[r²SCAN+rVV10] LiSbTe₂ (R3̄m): E_form = -0.50 eV per atom